DFT results

## In2Ga2PSbAs2 [No. 5], at 6 GPa
PBE results
average electron effective mass: 0.03 m_0

## GeSi4C5 [R3m], on the lattice of SnSi4C5
PBE results
average electron effective mass: 0.37 m_0

## MgGeO3 [No. 12], +3% biaxial strain in the (001) plane
PBE results
average electron effective mass: 0.30 m_0

## LiPF6 [No. 148], +1% biaxial strain in the (0001) plane
PBE+D4 results
average electron effective mass: 0.87 m_0